Simulation summary

[TASK] Sr3Mg2Cu2As4 in P-3m1: hole mass (harmonic mean over directions) = 0.196 m_e
[PBEsol+D3] LiCaP in P6_3/mmc: hole mass (harmonic mean over directions) = 0.236 m_e, shear modulus (Hill average) = 47.42 GPa, Young's modulus (Hill average) = 110.2 GPa, elastic constant C11 = 132.1 GPa, elastic constant C12 = 26.63 GPa
[PBEsol+D3(BJ)] Ag4TeS7 in P1 (remark: doubtful): hole mass (harmonic mean over directions) = 0.705 m_e
[r2SCAN meta-GGA] NaRuF6 in R-3 (remark: doubtful): hole mass (harmonic mean over directions) = 5.270 m_e